Sc2HfGe2 (scandium hafnium germanide) [P4/mbm], (1 0 0) surface, t_film = 10.7 Å by r²SCAN+SOC -> density of states within about 0.2 eV of the Fermi energy 1.119 states/eV per atom
Sr2CaRuO6 (strontium calcium ruthenium oxide) [Fm-3m] by PBEsol (remark: not the ground state) -> volume per atom 13.5 A^3/atom
Y2Ir4GeSi3 [P-4m2], neutral Si interstitial, 30-atom cell, from the pure elements by r2SCAN -> defect formation enthalpy ΔHf 2.24 eV
BaThSb2 [R-3m], (11-20) surface, 11.5 Å film by r²SCAN+SOC -> conduction band minimum below the vacuum level 3.29 eV
HfSnS3Se [Imm2], (1 1 0) surface, t_film = 10.4 Å by TASK -> ionization energy 6.28 eV
Sr2Ta2O7 [C2/m] by r2SCAN -> ΔEf -3.22 eV/atom
AuAg4Al [Cmmm], (010) surface, 18.8 Å film by r2SCAN -> theoretical electronic band gap 0.00 eV
CrP [P-6m2] by PBEsol+DMFT -> highest long-lived on-site d-electron moment in the paramagnetic (PM) phase 0.191 μB, max. instantaneous d moment 1.861 μB
ScCr2AlS6 (scandium chromium aluminum sulfide) [R3] by r2SCAN -> largest atomic spin magnetic moment 2.907 μB
WSTe [Pm], ultrathin sheet, number of layers: 1 by r2SCAN -> ionization energy 5.11 eV
Al2NP [P1] by r2SCAN -> volume per atom 14.7 A^3/atom
Li6UO6 [R-3m] by HSEsol -> theoretical electronic band gap 4.14 eV
SnTeS4, sheet by rMS-RPBEl -> ionization energy 5.91 eV
BiInSe3 (bismuth indium selenide) [Pnma], (0 0 1) surface, t_film = 13.5 Å by HSE03+SOC (remark: doubtful: it includes the strain energy of another functional's geometry) -> surface energy per unit area 0.05 J/m²
Zr-Co compound Zr2Co [I4/mcm], Zr-site Hf (Hf_Zr), substitution level 1/16 by HSE06 -> energy of substitution -0.04 eV
Mg-Ga compound Mg2Ga [P63/mmc], (0001) surface, t_film = 14.4 Å by HSE12 -> density of states within about 0.2 eV of the Fermi energy 0.339 states/eV per atom